r²SCAN with HSE06 band edges predicts that O_As in chalcopyrite magnesium silicon arsenide (I-42d) has an emission FWHM at 300 K for hole capture in charge state -1 of 0.42 eV.